Calculated properties

HSE predicts that the (102) surface of HfZrO4 [P21] (ending in ZrO over HfO, from the bulk band edges) has an ionisation energy of 7.62 eV. HSE gives the (332) face of indium gallium oxide In3GaO6 [Ia-3] (terminated by O (out of In2O2), with a half layer of In2O2, In4O6 (out of In4O8) and O beneath, from the bulk band edges) an ionisation energy of 7.41 eV. HSE predicts that the (01-12) face of strontium nickel fluoride SrNiF6 [R-3m] (F-terminated, with 2 F beneath, from the bulk band edges) has an ionisation energy of 10.76 eV. r2SCAN+rVV10 predicts that the AsIrS4(100) surface [C2/m] (S-terminated, with S and IrAs beneath, from the bulk band edges) has an ionisation energy of 6.01 eV. HSE gives the (10-14) surface of ZnMnO3 [R-3] (ending in O over 2 O, from the bulk band edges) an ionisation energy of 8.14 eV. r²SCAN predicts that the (110) face of lutetium copper oxide LuCu2O4 [I4_1/a] (O-terminated, with Lu beneath, from the bulk band edges) has an ionisation energy of 5.61 eV. HSE predicts that the GePbS4Tl2(30-2) surface [P2_1/c] (TlPbGeS3-terminated, with TlS beneath, from the bulk band edges) has an ionisation energy of 5.79 eV. HSE gives the (110) surface of Na2ZnCl4 [Pnma] (ending in 2 Cl over ZnCl, from the bulk band edges) an ionisation energy of 8.97 eV.